Calculated properties

Task: estimate the LDA result for C5FeSe5 (space group No. 15) (remark: doubtful: it includes the strain energy of another functional's geometry).
Answer: formation energy per atom 1.14 eV/atom